Computed values

## gaseous MoH2(CH3)Cp(CO)2
ωB97X-D3(BJ) results
magnitude of the dipole moment: 3.60 D